Calculated properties

PBE predicts that Cl on the O site (site 1 of 2) in tetragonal BaO$_3$Zr (P4/mmm, tetragonal) (5.56% Cl-doped, under +1.5% (001) epitaxial strain) (remark: doubtful) has a total magnetic moment per cell of 0.210 μ_B and a largest single-site spin moment (m$_{max}$) of 0.028 μ_B.
PBE gives a neutral As vacancy (next to 1 Al and 3 Ga) in Ga5AlAs6 (C222) (24-atom cell) (remark: doubtful) a total magnetic moment per cell of 0.072 μ_B and a largest single-site spin moment (m$_{max}$) of 0.009 μ_B.
HSE06 gives Al on the Zn site in trigonal Mg$_2$S$_3$Zn (P$\bar{3}$m1, trigonal) (substitution level 1/4) (remark: doubtful) a total magnetic moment per cell of 0.500 μ_B and a largest single-site spin moment (m$_{max}$) of 0.052 μ_B.
r²SCAN gives a neutral Sb monovacancy in monoclinic NaO$_2$Sb (C2/c, monoclinic) (32 atoms per supercell) a total magnetic moment per cell of 1 μ_B and a largest single-site spin moment (m$_{max}$) of 0.082 μ_B.
PBEsol gives a neutral Ga vacancy in wurtzite GaN (P63mc) (36-atom cell) (remark: doubtful: the moment doesn't fit the electron count, so bands are partly filled on this k-mesh) a total magnetic moment per cell of 1.403 μ_B and a largest single-site spin moment (m$_{max}$) of 0.459 μ_B.
r²SCAN predicts that a neutral Cl monovacancy in novgorodovaite (CaCH$_2$O$_3$Cl) (32 atoms per supercell) has a total magnetic moment per cell of 1 μ_B and a largest single-site spin moment (m$_{max}$) of 0.118 μ_B.
PBEsol predicts that Sn on the Pb site (site 2 of 2) in shandite (Ni$_3$Pb$_2$S$_2$) (doped at 1 in 8, biaxially strained by -1.5% in the (0001) plane) (remark: doubtful) has a total magnetic moment per cell of 0.415 μ_B and a largest single-site spin moment (m$_{max}$) of 0.033 μ_B.
PBE+D3(BJ) predicts that Sn on the In site in rhombohedral Al$_2$GaInO$_6$ (R3, rhombohedral) (substitution level 1/4) (remark: doubtful) has a total magnetic moment per cell of 0.481 μ_B and a largest single-site spin moment (m$_{max}$) of 0.129 μ_B.
PBE predicts that a neutral Ge vacancy (site 3 of 5) in SiGe5N8 (Pm) (28-atom cell) has a total magnetic moment per cell of 4.001 μ_B and a largest single-site spin moment (m$_{max}$) of 0.604 μ_B.
LDA predicts that Sb on the Te site in a sheet of MoTe$_2$ (12.5% Sb-doped) (remark: doubtful: the moment doesn't fit the electron count, so bands are partly filled on this k-mesh) has a total magnetic moment per cell of 0.750 μ_B and a largest single-site spin moment (m$_{max}$) of 0.124 μ_B.
PBE predicts that As on the S site (next to 3 Cd and 1 Zn) in trigonal Cd$_2$S$_2$SeZn (P3m1, trigonal) (25% As-doped) (remark: doubtful) has a total magnetic moment per cell of 0.184 μ_B and a largest single-site spin moment (m$_{max}$) of 0.060 μ_B.
LDA gives a neutral H interstitial defect in orthorhombic ordered Ga$_{0.25}$Al$_{0.75}$N (Pmc2$_1$, orthorhombic) (32 atoms per supercell) (remark: doubtful: the moment doesn't fit the electron count, so bands are partly filled on this k-mesh) a total magnetic moment per cell of 0.624 μ_B and a largest single-site spin moment (m$_{max}$) of 0.211 μ_B.